Simulation summary

Within rev-vdW-DF2, Ni₂Si(100) (δ phase, Ni termination) with H on one top-plane Ni site (axes b < a < c, H sits at the side of the vacancy, whose formation is included) is found to have a height of H above the clean surface's top atoms of 0.39 Å, a displacement of H from the lattice site of 2.36 Å, a distance from H to the nearest Ni of 1.63 Å, a Bader charge of H of -0.19 e and a largest displacement of a host atom of 0.38 Å.

Within TASK, an O vacancy near the interface of SiO2 on Si3N4 (model 2) (0.6 Å into the amorphous SiO2 from interface 1, at a site bonded to 2 Si) (remark: one site in one model; a metastable level in HSE06; the same calculation in HSE06 missed its lab check) is found to have a transition level above valence band of amorphous Si3N4 (+2/+1) of 0.33 eV and a transition level above valence band of amorphous Si3N4 (+1/0) of 0.49 eV.

Within r2SCAN on HSE06 geometries, S on O's site next to Ti on Hf's site in monoclinic HfO2 (P21/c) (charge -2, spin 1, on the O site with 3 Hf at a mean 2.08 Å, about C1 symmetry, nucleus: O with 3 Hf at 2.09 to 2.21 Å and 1 Ti at 2.16 Å, 2.16 Å from the atom with the most spin) (remark: in a test radical the isotropic part was over 25% off the all-electron value) is found to have an isotropic ¹⁷O hyperfine coupling a of -0.90 MHz and an axial ¹⁷O hyperfine coupling b (A∥ = a + 2b) of -1.47 MHz.

Within r2SCAN+rVV10, the ligand transfer F* + TiBr4 → Br* + TiFBr3, which hands Br to a top La atom (originally bonded to 9 F) on LaF₃(0001) surface (1.33 nm² cell) (remark: other bonds change too; the saddle may be that of another motion) is found to have a zero-point correction to the activation barrier (from the adsorbed state) of 0.00 eV and a zero-point correction to the transition-state energy (relative to the separated reactants) of 0.02 eV.